Simulation summary

Task: estimate the r2SCAN on HSE06 geometries result for Hf on Al's site next to Si on Al's site in wurtzite AlN (space group P63mc) (charge -1, spin 1/2, about Cs symmetry, nucleus: Al with 4 N at 1.86 to 1.89 Å, 3.36 Å from the atom with the most spin, mean of 2 alike) (remark: the isotropic part lacks core polarization).
Answer: ²⁷Al Fermi contact coupling A_iso 26.4 MHz and axial part b of the aluminum-27 hyperfine interaction (A∥ = A_iso + 2b) 1.47 MHz

Task: estimate the DD-PBE0 on HSE06 geometries result for the Ag_Al defect in α-Al2O3 (charge 0, spin 1, about C3 symmetry, nucleus: Al with 6 O at 1.86 to 1.99 Å, 2.72 Å from the atom with the most spin) (remark: the isotropic part lacks core polarization).
Answer: ²⁷Al Fermi contact coupling A_iso -4.81 MHz and axial part b of the aluminum-27 hyperfine interaction (A∥ = A_iso + 2b) 0.47 MHz